formula, symmetry, method, net magnetization [μ_B/atom]
GeHg₂Te₄, P2₁2₁2₁, r2SCAN+rVV10, 0.00